Simulation summary

orthorhombic Pb₃ZnSSe₃ in Amm2, no. 38, at 1 GPa by GGA-PBEsol -> average volume per atom 26.1 A^3/atom